First-principles data

Crystal  Case  Method  Remark  Infrared intensity (per cell, field normal to the surface) [km/mol]
α-cristobalite SiO2(101) slab bearing 4.9 single silanols (≡Si-OH) per square nanometer of surface  band of the antisymmetric deformation of CH3 bonded to N (12 modes per cell) at the reacting site before the step O-Mo(NMe2)3* → O-MoH(NMe2)2* + MeN=CH2 (earlier: Mo(NMe2)4 binds at O-H and loses NMe2 as HNMe2), 1.6 nm² per periodic cell  r²SCAN+rVV10  not checked against measurements  24
adsorbate-free Si(001)-(2x1)  band of the antisymmetric Ge-H stretch of GeH2 bonded to Ge and Si (one mode per cell) at the reacting site after the step Ge2H6(g) → Ge2H5* + H* (at neighbouring atoms of two dimers in one row (bare Si and bare Si)), 2.4 nm² per periodic cell  r²SCAN+rVV10  not checked against measurements; the product may have lower forms  5.4
β-Si3N4(0001) covered with NH2 (6.0 nm⁻²) and NH (6.0 nm⁻²)  band of the C-H stretch of CH3 bonded to N (the 2nd highest in wavenumber of 3 such; one mode per cell) at the reacting site after the step N-H* + HfCp(NMe2)3 → N-Hf(C5H5)(NMe2)2* + HNMe2, 1.5 nm² per periodic cell  GGA-PBEsol  not checked against measurements; the product may have lower forms  0.8
bare (0001)-oriented Ru  band of the skeletal bend at Si bonded to three C and three Ru (mixed with the symmetric Ru-Si stretch of Si bonded to three C and three Ru; Ru-C stretch of CH3 bonded to Ru and Si; one mode per cell) at the reacting site after the step SiHMe3 → SiMe3* + H*, 1.0 nm² per periodic cell  rev-vdW-DF2  not checked against measurements; the product may have lower forms  6.1
amorphous InGaZnO4 with 6.9 OH per nm²  band of the Ga-O stretch of OH bonded to Ga and W (mixed with the antisymmetric W-F stretch of F bonded to W; Ga-F stretch of F bonded to Ga and W; one mode per cell) at the reacting site before the step O-H* + O-WF5* → (O)2WF4* + HF (earlier: WF6 binds at O-H and loses F as HF), 1.2 nm² cell  rev-vdW-DF2  not checked against measurements; one small patch, and a learned potential made the glass  4.0
(2×1)-reconstructed Ge(100) surface with each dimer atom capped by a single H  band of the N-C stretch of CH2 bonded to C and N (mixed with the N-C stretch of CH3 bonded to N; the lower in wavenumber of 2 such; one mode per cell) at the reacting site after the step Ge-H* + Hf(NEtMe)4 → Ge-Hf(NEtMe)3* + HNEtMe, 1.3 nm² per periodic cell  GGA-PBEsol  not checked against measurements; the product may have lower forms  5.3
bare (111)-oriented Ir  band of the rock of CH3 bonded to Si (the 3rd highest in wavenumber of 3 such; one mode per cell) at the reacting site before the step SiMe3* → SiMe2* + Me* (earlier: SiMe3(NMe2) dissociates at its bond to NMe2), 1.0 nm² per periodic cell  GGA-PBEsol  not checked against measurements  0.0
hydroxyl-terminated monoclinic HfO2(-111) with 2.3 terminal and 2.3 bridged OH per nm²  band of the O-H stretch of hydrogen-bonded OH bonded to two Hf (2 modes per cell) at the reacting site before the step O-H* + MoF6 → O-MoF5* + HF, 1.3 nm² per periodic cell  r²SCAN+rVV10  not checked against measurements; other bonds also changed, which the equation doesn't show  75
bare Mo(110)  band of the rock of CH3 bonded to N (the 3rd highest in wavenumber of 4 such; one mode per cell) at the reacting site before the step NMe2* → NMe* + CH3* (earlier: NMe2 is adsorbed alone), 1.1 nm² cell  r²SCAN+rVV10  not checked against measurements  0.0